CCSD(T)//PBE0-D3(BJ) gives the gas-phase reaction Ag(allyl) → Ag + allyl (remark: not checked against measurements; the program warned about an electronic state) a bond-breaking enthalpy at 298 K of 132.4 kJ mol⁻¹. ωB97M(2)//PBE0-D3(BJ) predicts that the gas-phase reaction ZrCl2(NMe2)2 → ZrCl(NMe2)2 + Cl (remark: not checked against measurements) has a bond-breaking enthalpy at 298 K of 506.7 kJ mol⁻¹. r2SCAN ΔSCF predicts that an O atom (neighbours Zn at 1.93 Å (which has 3 O), Zn at 1.94 Å (4 O), Zn at 2.01 Å (4 O), In at 2.26 Å (6 O); 3.41 Å from the defect) at an O vacancy holding one H (charge -1; as H on metal; the missing O was bonded to 2 Ga and 1 Zn; nearest metals Ga at 1.8 Å, Ga at 1.9 Å, Zn at 2.4 Å, Zn at 3.1 Å and Zn at 3.3 Å) in InGaZnO<sub>4</sub> in a low-density amorphous state at 5.24 g/cm³ (remark: not checked against measurements; a learned potential made the glass; metals trap two of the electrons, and in HSE06 such forms are almost never as stable as charge +1; without the cell's charged background, about 0.2 eV higher per unit of positive charge) has an O 1s core-level binding energy shift relative to the O average in the defect-free film of 0.19 eV. r2SCAN+rVV10 predicts that HfCl<sub>4</sub> on pristine rutile-type TiO<sub>2</sub>(110) (not dissociated, surface concentration 0.87E14 cm-2) (remark: at best metastable, as a reacted form is lower in r2SCAN+rVV10) has a shortest Cl-Ti bond length between adsorbate and surface of 2.42 angstrom, a shortest Hf-O bond length between adsorbate and surface of 2.07 angstrom and a maximum change in Hf–Cl bond length upon adsorption of 0.362 angstrom. PBEsol ΔSCF on r2SCAN+rVV10 geometries gives a surface Co atom (bonded to 9 Co, and to Cl of the adsorbate; 0.1 Å above the adsorbate-free surface's top heavy atom) beside intact adsorbed SiMe3Cl on clean Co(0001) surface (surface coverage 1.19 nm⁻²) (remark: its lab check passed, but had no case like this; at best metastable, as a reacted form is lower; about the mean of a spin-split line) a cobalt 2p3/2 core-electron binding energy shift (ΔCEBE) from the same level in the substrate of -0.19 eV. LC-ωPBE-D3(BJ)/SMD//B3LYP-D4 predicts that the Zr(OH)<sub>3</sub>-NHZr(OH)<sub>3</sub> + H<sub>2</sub>O<sub>2</sub> reaction (aq, Zr–N cleavage, O–O retained, cluster model of oxidized Zr nitride surface) (3 extra explicit H2O, [etchant] = 1 M, incoming ligand coordinates to the metal first) (remark: this method missed its lab check; the metal has fewer neighbors than in many solids, so may react far more easily than its film; the metal may hold too few waters; ωB97M-V's barriers on metals are below measured ones; forms with a further bridge, which can be much lower, were left out) has a largest free energy barrier at 25 °C measured from the reactants or any preceding minimum of 54.9 kJ mol⁻¹ and a log₁₀(k<sub>TST</sub>/s⁻¹) per bond (25 °C, [etchant] = 1 M) of 3.2. r2SCAN + one-dimensional multiphonon theory with HSE06 coupling gives F on N's site next to a vacancy of Ga in wurtzite GaN in P63mc (net spin 1 μB at charge 0 and 0 μB at charge -1) (remark: from an extrapolated curve; other routes probably dominate; such values missed their lab check badly, and real capture can be far faster) a direct non-radiative multiphonon capture cross-section for holes at 300 K, defect initially in charge state -1 of 5.5e-17 cm². r2SCAN on r2SCAN+rVV10 geometries gives a free-standing (001) film of 6 cation layers cut from tetragonal (P42/nmc) HfO2 (indexed on a 3.6 × 3.6 × 5.2 Å cell, with 1 × (O replaced by NH) on each face per 25 Å² cell) (remark: not checked against measurements) a bulk energy of the parent phase with respect to monoclinic P21/c bulk of 147.5 meV per cation. CCSD(T)//ωB97X-D3(BJ) gives the gas-phase dissociative ionization e⁻ + MgBr(OH) → Mg(OH)⁺ + Br + 2 e⁻ (remark: not checked against measurements) a thermochemical reaction threshold ΔE(0 K) of 11.56 eV. HSE06 + Boltzmann transport with a constant mean free path predicts that ScPtIn in P-62m (r2SCAN structure) (remark: the same calculation in r2SCAN missed its lab check; so anisotropic that a polycrystal's value can lie far from the mean) has an apparent charge-carrier density from the modulus of the mean Hall constant at 295 K of 1.80 ×10²² cm⁻³ and a Hall mobility per nanometre of carrier mean free path (T = 295 K) of 2.35 cm²/Vs. ωB97M-V//ωB97X-D3(BJ) predicts that gaseous MnMe(CO)3 (name: tricarbonyl(methyl)manganese) has a Mn(3d) character of the attached electron's orbital at the anion's equilibrium geometry of 64 %, a C(2p) character of the attached electron's orbital at the anion's equilibrium geometry of 16 %, a C(2s) character of the attached electron's orbital at the anion's equilibrium geometry of 8 %, an O(2p) character of the attached electron's orbital at the anion's equilibrium geometry of 7 %, a fraction of the relaxed anion's excess-electron orbital outside the occupied free-atom shells of 5 % and a root-mean-square radius of the excess electron's orbital at the optimized anion geometry of 1.5 angstrom. HSE predicts that an O vacancy near the interface of amorphous Al2O3 on amorphous InGaZn4O7 (5.0 Å into the amorphous InGaZn4O7 from interface 1, at a site bonded to 1 Ga + 3 Zn) (remark: one site in one model; a metastable level; includes a wider rearrangement of the stack; this method missed its lab check) has an ε(+1/0) − E<sub>VBM</sub>, a-InGaZn<sub>4</sub>O<sub>7</sub> of 1.20 eV, a separation between the amorphous InGaZn<sub>4</sub>O<sub>7</sub> conduction-band edge and the +1/0 trap level, E<sub>C</sub> − E<sub>t</sub> of 1.27 eV, an ε(+1/0) − E<sub>VBM</sub>, a-Al<sub>2</sub>O<sub>3</sub> of 0.91 eV and a separation between the amorphous Al<sub>2</sub>O<sub>3</sub> conduction-band edge and the +1/0 trap level, E<sub>C</sub> − E<sub>t</sub> of 4.53 eV. B3LYP-D4/C-PCM gives the first transition state in the aqueous cleavage of the Ga-N bond of Ga(OH)2(H2O)-NHGa(OH)2(H2O) (a cluster model of GaN) by HF with H3O⁺ (3 further explicit waters, etchant at 1 mol/L, its parts already together, a path on which the metal first binds the new group; at this point: Ga-F forms) a r(Ga–N_leaving) of 1.941 angstrom, a magnitude of the imaginary frequency ν‡ of 128 1/cm, an internuclear distance of the nascent Ga–F bond of 2.579 angstrom and an angle between the incoming and leaving groups at the reaction center of 79 °. rev-vdW-DF2 gives an ordered monolayer of the alkyne C6H10 (Si-H* + R-C≡CH → Si-CH=CHR*, R = butyl) on H/Si(111) (1 ML, on-top sites) (5.21 × 10¹⁴ molecules/cm², 2 per cell) (remark: this kind of calculation missed its lab check) a height of the monolayer's topmost atom above that of the uncoated surface, excluding hydrogen atoms of 6.7 angstrom. r²SCAN predicts that heavily doped GaAs (F-43m) with 3.12% substitution of As by N ([N] = 6.9×10²⁰ cm⁻³) (neutral dopants in a periodic supercell, undoped r2SCAN lattice parameters, without SOC) (remark: not checked against measurements) has a L-valley offset from the conduction band edge in the undoped material of 0.409 eV and a doping-induced shift of the L valley relative to the conduction band edge of 0.541 eV. r2SCAN+rVV10 predicts that the reaction B-O + HCl → B-Cl + H-O of one molecule with one B-O bond in borophosphosilicate glass with a 3:2:14 molar ratio of boron to phosphorus to silicon (model composition Si<sub>28</sub>B<sub>6</sub>P<sub>4</sub>O<sub>75</sub>) (at one 1.37 Å bond picked for a low transition state, with the attacked B bonded to 3 O, and the leaving O to 1 B and 1 Si at an angle of 127° to the bond, in the product) (remark: the glass is a bond-switching model; the attacked bond doesn't fully break) has a B–O distance (attacked atom to leaving atom) of 1.69 angstrom, a d(B–Cl) between the attacked atom and the Cl from the molecule of 1.85 angstrom, a distance between the Cl of the molecule and the transferred H of 3.08 angstrom and an O···H distance (leaving atom to transferred atom) of 0.99 angstrom. scalar-relativistic ωB97M-V predicts that an isolated pair of neutral Al and Hg atoms (lowest electronic state found, spin-unrestricted) (remark: unlike r2SCAN's) has a number of unpaired electrons (n<sub>α</sub> − n<sub>β</sub>) at r = 1.2 Å of 1. optB88-vdW//rev-vdW-DF2 gives the reaction Ru(Me-amd)2(CO)2* → Ru(Me-amd)(CO)2* + Me-amd* on Ru(10-15) (Me-amd: N,N'-dimethylacetamidinate) (remark: the same calculation in rev-vdW-DF2 missed its lab check) an activation barrier relative to the adsorbed reactant of 0.08 eV and a transition-state energy relative to the gas-phase reactant of -5.47 eV. r2SCAN+rVV10 predicts that one HCl molecule in FSG (SiOF) with 7 at.% F (modeled as Si<sub>36</sub>F<sub>8</sub>O<sub>68</sub>) (bottleneck of one cell, d(center–nearest atom) = 2.53 Å in the unperturbed host, guest–host d<sub>min</sub> = 1.75 Å for H···F) (remark: the glass is a bond-switching model) has a length of the diffusive jump over the energy barrier of 4.0 angstrom, a greatest start-to-end displacement of an atom of the glass matrix in the activated hop of 0.6 angstrom, a diffusion barrier of that individual hop from its less stable site, with coarser settings of 0.18 eV and a single-jump E<sub>a</sub> from the more stable side (coarser settings) of 0.39 eV. r2SCAN + T-matrix and Boltzmann transport gives tungsten at the germanium position in zincblende Ge<sub>0.5</sub>Si<sub>0.5</sub> (host modeled as ordered, neutral charge state, 2S = 2, 1E20 defects/cc, temperature 300 K, relaxation-time approx.) (remark: this method missed its lab check; leaves out scattering by the defect's spin or reorientation; the real, disordered material conducts heat much less well) a frequency below which phonons contribute 50% of κ<sub>L</sub> of 1.4 THz and a Λ<sub>ph</sub> at 50% cumulative κ<sub>ph</sub> of 490 nm. r2SCAN-D4//PBE0-D3(BJ) gives the gas-phase reaction SiH3OCH(CH2N(CH3)2)(CH3) → SiH3OCH(CH2NCH3)(CH3) + CH3 (remark: not checked against measurements) a reaction enthalpy at 298 K of 290.1 kJ mol⁻¹. RPBE on r2SCAN+rVV10 geometries predicts that a short-circuited metal-insulator-metal stack (metal: Pt(111), insulator: wurtzite Al<sub>0.67</sub>Sc<sub>0.33</sub>N(0001)) (8 cation planes thick, ordered alloy with zigzag chains of the rarer cation, fcc Pt strained to fit the film, abrupt single-domain model, with Si in place of all the outermost cations at its top interface, at the bottom electrode) (remark: the same calculation in r2SCAN+rVV10 missed its lab check; an electrode reconstructed; includes any change in the interface's bonding) has a change in electron barrier height on polarisation reversal (pointing away from the electrode minus towards it) of -0.38 eV. a mean-field microkinetic model on RPBE//rev-vdW-DF2 (worse than guessing on published processes) gives Mo thermal ALD on Mo(110) with MoCl<sub>5</sub> as the precursor and CH<sub>3</sub>CH<sub>2</sub>OH as the co-reactant (doses: 10 Pa for 2 s then 100 Pa for 10 s, with 5 s purges) (remark: this model missed its lab check; no growth of Mo, with solid MoCl2 favoured; that may be false, as this functional puts deposition too far uphill) a net growth per cycle (GPC) of Mo at 100 °C of 0.00 atoms/nm², a net growth per cycle (GPC) of Mo at 200 °C of 0.00 atoms/nm² and a net growth per cycle (GPC) of Mo at 300 °C of 0.00 atoms/nm². r²SCAN predicts that an O atom (bonded to 3 Ga; 2.59 Å from the defect) at an O vacancy holding one H (charge +1; as H on metal; the missing O was bonded to 3 Ga; nearest metals Ga at 1.9 Å, Ga at 2.1 Å, Ga at 2.3 Å, In at 3.0 Å and Ga at 3.4 Å) in amorphous In-Ga oxide (In:Ga = 1:5) (remark: not checked against measurements; a learned potential made the glass; without the cell's charged background, about 0.2 eV higher per unit of positive charge; with the core hole its sign may differ) has an initial-state O 1s core-level binding energy shift relative to the O average in the defect-free film of 0.14 eV and an initial-state oxygen 1s core-electron binding energy minus that of the same atom without the defect of 0.30 eV.